Crystal, Symmetry, System, Method, Remark, Substitution energy [eV]
PdPtSi2, No. 26, "Bi substituting for Si (next to 4 Pd, 2 Pt and 2 Si), substitution level 1/16", rev-vdW-DF2, doubtful: it includes the strain energy of another functional's geometry, 2.30
Ge7Si, No. 31, "Sb substituting for Si, substitution level 1/4", PET-OMAD-S+D3(BJ) (machine-learned potential), -, 0.69
C15 Laves phase Ir2Ce, -, "Fe substituting for Ir, substitution level 1/16", PET-OMat-S (machine-learned potential), -, 0.78
MoZrS4, No. 187, "vanadium substituting for Zr, substitution level 1/4", r²SCAN, doubtful: it includes the strain energy of another functional's geometry, 1.40
SiO2, No. 141, "Ag substituting for Si, substitution level 1/10", LDA, doubtful: it includes the strain energy of another functional's geometry, 11.88
W7TaN8, No. 6, "Bi substituting for W (site 1 of 7), substitution level 1/14", vdW-DF2, doubtful: it includes the strain energy of another functional's geometry, -1.01
4H-Ge, -, "substitutional As (site 1 of 2), substitution level 1/32", PET-OMAD-S (machine-learned potential), -, 0.37
GeSi2N4, No. 122, "vanadium substituting for Ge, substitution level 1/4", PBEsol, doubtful: it includes the strain energy of another functional's geometry, -0.38
NbTa2Hf2C5, No. 8, "Sc substituting for Ta (site 2 of 2), substitution level 1/6", r²SCAN, -, -0.76
akimotoite (MgSiO3), No. 148, "Au substituting for Mg, substitution level 1/14", MACE-MPA-0 (machine-learned potential), -, 7.68
Sn3HfO8, No. 47, "Ga substituting for Sn (site 2 of 3), substitution level 1/6", r²SCAN, -, 1.98
Ge7Si3, No. 8, "B substituting for Si (site 3 of 3), substitution level 1/9", PET-OMAD-S (machine-learned potential), -, 0.69
HgMg2, No. 62, "Sn substituting for Hg, substitution level 1/8", PET-OMat-S (machine-learned potential), -, 0.20
Li3Cl2Br, No. 156, "Se substituting for Br (site 2 of 2), substitution level 1/8", PET-OMat-S+D3(BJ) (machine-learned potential), -, 2.98
Hf5Si3N, No. 193, "Zr substituting for Hf (8-fold site), substitution level 1/20", MACE-MPA-0 (machine-learned potential), -, -0.13
ScGe2SbTe5, No. 156, "Mg substituting for Sb, substitution level 1/4", LDA, doubtful: it includes the strain energy of another functional's geometry, -1.25
MgGePb2N4, I-4, "Li substituting for Ge, 1 in 4", r²SCAN+D3(BJ), doubtful: it includes the strain energy of another functional's geometry, 1.05
ZnHgSeTe, No. 25, "Bi substituting for Te, substitution level 1/8", SevenNet-0 (machine-learned potential), -, 0.85
8H-ZnS, P63mc, "Br substituting for S (site 4 of 4), 1 in 24", PBEsol, -, 2.05
Ti6Hf2CN7, No. 139, "Sn substituting for Ti (next to 1 C and 5 N), substitution level 1/12", PBE, doubtful: it includes the strain energy of another functional's geometry, 7.12
Ag2Mg3Li3, No. 38, "Sn substituting for Li (site 1 of 2), substitution level 1/12", PBE, doubtful: it includes the strain energy of another functional's geometry, -0.30
Mo5B2Si, No. 69, "Ge substituting for Si, substitution level 1/4", PBEsol, -, 0.87
InBP2, R3m, "Zn substituting for In, 1 in 7", PBE, -, -0.99
TiZrO4, No. 12, "F substituting for O (site 1 of 4), substitution level 1/24", PBEsol, -, 0.29